rev-vdW-DF2 predicts that the Co/Si-terminated (110) face of CoSi2 with one chlorine atom substituted at a top-layer cobalt site (Cl shifts off the site during geometry optimization) (remark: this method missed its lab check on pure metals) has a substitution energy (Cl taken from gaseous HCl minus ½ H2, Co returned to ferromagnetic solid Co) of 0.11 eV and a segregation energy (from the like site 3.8 Å deep, negative if this site is favored) of -3.59 eV.
r2SCAN+rVV10 predicts that tetragonal (P42/nmc) Hf0.5Zr0.5O2 with Ca on 6.25% of the cation sites and compensating vacancies on 3.12% of the O sites (clamped to the polar phase's (001) plane at 0% biaxial strain, in its own lowest orientation, one quasi-random Hf15Zr15Ca2O62 cell) (remark: the tetragonal cell is distorted, and is tetragonal only on average) has a density of 7.870 g/cm³ and an effective polar phonon frequency of 244 cm-1.
ωB97M-V//r2SCAN+rVV10 gives Mo(CO)6 adsorbed on a full inhibitor layer of HCOOH (bound by HCOOH + OH* → CHO2* + H2O; 4.5 per nm²) on amorphous Al2O3 with 7.2 OH/nm² (1.11 nm² periodic slab model) (remark: not checked against measurements; one patch of a glass that a learned potential made; the slab has a lower form) a molecular adsorption energy (negative if bound) of -0.65 eV.
r²SCAN gives an O atom (bonded to 3 In and 1 Zn at 1.92 to 2.23 Å) in amorphous InGaZnO_x (In/Ga/Zn molar ratio 3/1/2) (quenched structure 1, no defects) (remark: such values missed their lab check; a learned potential made the glass; the sign means little, as η is near 1) a quadrupole coupling C_Q of ¹⁷O of 1.44 MHz and a field-gradient asymmetry η of 0.93.
r2SCAN+rVV10 predicts that the etch step HF(g) → F (on 1 Ga) + H (on 1 O) (HF splitting its H-F bond, starting over Ga and O) on bare amorphous InGaZnO4 (1.16 nm² cell) (remark: one patch of a glass that a learned potential made) has a zero-point correction to the adsorption energy before reaction of 0.06 eV and a zero-point correction to the reaction energy (from the separated reactants to the product) of 0.10 eV.
PBEsol predicts that the migration of a lattice Zr atom into a neighboring V_Zr site in ZrAl [Cmcm, no. 63] (jump distance 3.36 Å, fractional displacement (0.5, -0.18, 0.5)) (remark: not checked against measurements) has an energy barrier of 1.45 eV.
r2SCAN on r2SCAN+rVV10 geometries gives a C atom (in C4H8O; bonded to 3 H and C) of reacted butanal (turned into C5H11O (with CH3 from the slab, on Si)) on amorphous SiO2 surface with Si-CH3 species at an areal density of 4.1 nm⁻² (areal coverage of 0.69 per square nanometer) (remark: one small patch, and a learned potential made the glass; other products may be lower) a Bader charge of C (ground state) of 0.08 e, a Bader charge of C (with the core hole, counting its charge) of -1.08 e and an adsorbate's gain of Bader electrons with the core hole (which overstates the charge transfer) of 0.10.
LAK gives substitutional Al on the Ti site in the TiN(001)/m-HfO2(010)/TiN(001) metal–insulator–metal stack (at interface 1 in the electrode's terminating plane, bound to 5 N + 1 O, defect density 9.4×10¹³ per cm²) (remark: one site in one model; not checked against measurements) a formation energy at the electrode's Fermi level (against fcc Al and hcp Ti) of 1.46 eV.
r2SCAN+rVV10 gives a polar o-phase (Pca21) Hf0.5Zr0.5O2 (011) film with 8 layers of metal ions and vacuum on both sides (polar axis c, Hf and Zr in alternate planes, with 1 × (O replaced by NH) on each face per 37 Å² cell, faces named by its polarization as cut) (remark: not checked against measurements; the film left that phase as it relaxed, and what it became depends on the search) a spacing between cation layers 7 and 8 (counted from the polarization's positive face) of 1.173 Å.
ωB97M-V//ωB97X-D3(BJ) predicts that gaseous TaS2 (name: tantalum disulfide) has a Ta 5d share of the orbital emptied by vertical ionization of 59 %, a Ta 6s share of the orbital emptied by vertical ionization of 37 % and a root-mean-square radius of the orbital emptied by vertical ionization of 1.5 Å.
r²SCAN gives Ga impurity at the Σ9 (221)[1-10] symmetric tilt grain boundary in face-centered cubic Al (replacing aluminum 2.5 Å from the grain-boundary plane, one solute atom for every 0.96 nm²) (remark: this method missed its lab check) a segregation energy from a substitutional site in bulk Al (negative if bound) of -0.10 eV.
r2SCAN+rVV10 gives orthorhombic Pca2_1 Hf0.5Zr0.5O2 with Y and Gd on 6.25% and 6.25% of the cation sites and compensating V_O on 3.12% of the O sites (fully relaxed Hf14Zr14Y2Gd2O62 supercell, one special quasi-random structure) (remark: not checked against measurements) a mean optical permittivity of 4.74.
B3LYP-D4/C-PCM predicts that acid hydrolysis of the Si–O bond in the SiO2 cluster model Si(OSiH3)F2-OSiH3 by aqueous H3O⁺ (associative pathway, 3 additional explicit waters, etchant concentration 1 mol/L) (remark: this method missed its lab check; probably too high, as the hydronium must stay beside the bond) has a Gibbs energy rise at 25 °C (between the two points that set ωB97M-V's barrier) of 82.2 kJ/mol.
RPBE//rev-vdW-DF2 predicts that dissociation of adsorbed CHCHCHC into adsorbed CHCHCH and adsorbed C on the Si-terminated (112) surface of tetragonal MoSi2 has an activation barrier from the adsorbed reactant of 1.98 eV.
PBE0-D3(BJ)//ωB97X-D3(BJ) predicts that the gas-phase dissociation InCl(NMe2)2 → In(NMe2)2 + Cl (remark: not checked against measurements) has a bond dissociation energy at 0 K of 3.93 eV.
vdW-DF2 predicts that HfCp2Cl2 adsorbed on bare β-Mo2N(001) (coverage 0.69 per nm², reacted: split into HfC10H10Cl (on Mo) and Cl (on Mo), 1 Hf-Cl bond opened) (remark: the same calculation in r2SCAN+rVV10 missed its lab check; the surface is metastable, as it has a lower form; other products may be lower) has a reactive adsorption energy from the gas (negative if exothermic) of -1.24 eV.
r2SCAN+rVV10//rev-vdW-DF2 predicts that the reaction Ru(cyclo[C(CHCH3)CHCHCHCH])(dmpd)* → Ru(dmpd)* + cyclo[C(CHCH3)CHCHCHCH]* on Ru(10-11) (dmpd: 2,4-dimethylpentadienyl) (remark: the same calculation in rev-vdW-DF2 missed its lab check; close to its periodic image, so may depend on the cell's size; the barrier may be too low, as DFT didn't follow the whole path; the saddle is mainly another motion than the bond's breaking) has an activation barrier from the adsorbed reactant of 0.41 eV.
PBEsol on r2SCAN+rVV10 geometries gives a polar o-phase (Pca21) HfO2 (001) film with 6 layers of metal ions and vacuum on both sides (bulk polarization along c, 1×2 supercell, F⁻ bound to the positive termination and F in place of O on the negative one, 3 of each per 52 Å² cell) (remark: not checked against measurements) an energy of the crystal that it was cut from relative to the bulk monoclinic (P21/c) phase of 60.0 meV per cation.
r2SCAN ΔSCF gives the H interstitial in BN [F-43m, no. 216] (charge +1, atom: B with 1 H at 1.40 Å and 3 N at 1.46 to 1.51 Å, 1.4 Å from the defect) (remark: such values missed their lab check, which had only other elements) a core-level B 1s binding-energy shift (relative to the perfect crystal) of 1.79 eV, an initial-state part of the B 1s shift (relative to the perfect crystal) of 1.88 eV and a final-state (screening) part of the B 1s shift (relative to the perfect crystal) of -0.09 eV.
HSE06 on r2SCAN+rVV10 geometries gives titanium-doped ZrO2 in the polar Pca2_1 phase, Ti on 6.25% of cation sites (in-plane lattice fixed to the polar phase's (001) plane at +3% biaxial strain, most stable orientation of this phase, one Zr30Ti2O64 special quasirandom structure) (remark: not checked against measurements) an energy relative to the polar Pca21 film of -20.4 meV per formula unit.
harmonic transition-state theory on RPBE//rev-vdW-DF2 gives the reaction TiBr* + H* → Ti* + HBr* on Si-terminated C54-TiSi2(111) a log10 of the forward rate constant in s⁻¹ (200 °C, per site at unit coverages) of -8.8, a log10 of the forward rate constant in s⁻¹ (300 °C, per site at unit coverages) of -5.0, a log10 of the forward rate constant in s⁻¹ (400 °C, per site at unit coverages) of -2.2 and a log10 of the backward rate constant in s⁻¹ (300 °C, per site at unit coverages) of 12.6.
r2SCAN-D4//ωB97X-D3(BJ) gives gaseous ReH4 (name: rhenium tetrahydride) (remark: not checked against measurements) a vertical ionization energy of 7.98 eV, an adiabatic ionization energy of 8.01 eV, a vertical electron affinity of 1.18 eV, an adiabatic electron affinity of 1.35 eV and an anion vertical detachment energy of 2.96 eV.
RPBE predicts that 6-atom Ir cluster on the Co(0001) surface (without surface reaction) (remark: the same calculation in r2SCAN+rVV10 missed its lab check; a larger cell may hold a lower, longer shape) has an energy of the heaped or upright form less the flat-lying form of 1.49 eV.
LDA predicts that the tetragonal polymorph of ZrO2 (P42/nmc) with titanium replacing 12.5% of the host cations (in-plane lattice fixed to the polar phase's (111) plane at -2% biaxial strain, most stable orientation of this phase, one Zr28Ti4O64 special quasirandom structure) (remark: the same calculation in r2SCAN+rVV10 missed its lab check; the tetragonal cell is distorted, and is tetragonal only on average) has a mean static permittivity (at fixed strain) of 40.8, a static permittivity normal to the film (at fixed strain, with its fourfold axis at about 55° to the film's normal) of 41.5, a lowest principal static permittivity (at fixed strain) of 21.6, a middle principal static permittivity (at fixed strain) of 48.5 and a highest principal static permittivity (at fixed strain) of 52.1.